With PBEsol (partly with r2SCAN force constants) + T-matrix, we obtain for an Au dopant on a C site (Au(C)) in 4H-SiC (4H, C(h) site, q = +1) (remark: not checked against measurements; the defect's scattering is probably a little low; a weak resonance can come from the cell's size; from a small supercell, whose images affect the defect strongly) a resonance frequency for phonon scattering of 1.5 THz.